{"formula": "gaseous MgF(OH)", "case": "name: fluoro(hydroxo)magnesium", "xc": "binary-encounter-Bethe (BEB) theory on G0W0 levels//ωB97X-D3(BJ)", "remark": "not checked against measurements", "electron-impact total ionization cross section (TICS) at 100 eV [Å²]": 5.75, "electron-impact total ionization cross section (TICS) at 200 eV [Å²]": 4.88, "electron-impact total ionization cross section (TICS) at 500 eV [Å²]": 3.04, "electron-impact total ionization cross section (TICS) at 1000 eV [Å²]": 1.89}
{"formula": "ordered Hf₀.₅Zr₀.₅O₂", "sg": "P2₁", "case": "interstitial Ag atom (Agᵢ), atomically ordered alloy", "xc": "HSE06", "remark": "the guest may have taken a host atom's site", "nearest-neighbour distance dNN of Ag (neighbour: O), charge -1 [Å]": 2.31}
{"formula": "bare RuAl(110) following chlorine adsorption, 12.0 × 10¹⁴ cm⁻² Cl added", "case": "surface area of 1.00 nm² per cell", "xc": "r2SCAN+rVV10", "remark": "a rebuilt layer, which a real surface needn't reach; r2SCAN+rVV10's magnetism here may be an artefact", "mean Bader charge before modification of surface Ru bonded to 2 Cl of the added atoms [e]": -1.83, "mean QTAIM (Bader) atomic charge of surface Ru in the modified surface, 2 added Cl attached [e]": 0.20, "starting mean length of the surviving Ru–Al back bonds at surface Ru to which 2 added Cl will be bonded [Å]": 2.577, "average backbond length to Al after the modification for surface Ru bound to 2 of the added Cl (intact backbonds only) [Å]": 3.010}
{"formula": "IrO2", "sg": "P42/mnm", "case": "Bi on Ir's site", "xc": "optB86b-vdW on r2SCAN geometries", "remark": "not checked against measurements", "heat of solution of bismuth (references: bulk Bi and bulk Ir) [eV]": 0.78}